- RbPtPb [C2/m]: r2SCAN mean Bader basin volume (Rb) 29.6 Å³, mean Bader basin volume (Pt) 29.8 Å³, mean Bader basin volume (Pb) 37.4 Å³
- Ti3V3Ir2 [R32]: r2SCAN log moment slope with log volume 6.59, hydrostatic bulk modulus 196 GPa
- Rb2AuO2 [I4/mmm]: r2SCAN+rVV10 energy of formation -1.05 eV per atom
- ZrSnSe2S2 [Pmn21]: r2SCAN+rVV10 mean Bader charge (Zr) 2.18 e, mean Bader charge (Sn) 1.47 e, mean Bader charge (Se) -0.76 e, mean Bader charge (S) -1.06 e
- KCuP2Se5 [P21/c]: r2SCAN+rVV10 volume 25.4 Å³ per atom
- LiPaCl5 [C2/c]: HSE06 computed band gap 3.34 eV
- Ni6InAs [P4/mmm]: r2SCAN states at the Fermi level 0.58 per eV per atom
- Cu2RhGa [F-43m]: r2SCAN mean Bader charge (Cu) 0.09 e, mean Bader charge (Rh) -0.65 e, mean Bader charge (Ga) 0.47 e